When N_O in amorphous In-Ga oxide (In:Ga = 3:1) (fourfold O site in the pristine host with Ga at 1.93 Å and In at 2.14, 2.16 and 2.27 Å, EF = EC, ½N2 and ½O2 as references) is calculated with HSE06 (relaxed in HSE06) (remark: a learned potential made the glass; not checked against measurements, and a related check on crystals missed; one site in one model), the formation energy (charge +1) is 4.94 eV, the formation energy (charge 0) is 4.73 eV and the formation energy (charge -1) is 3.65 eV.
We ran rev-vdW-DF2 on NH on Al-terminated θ-CuAl2(001) (remark: this method missed its lab check) and found that its formation energy (against NH3(g) and H2(g)) is -1.33 eV.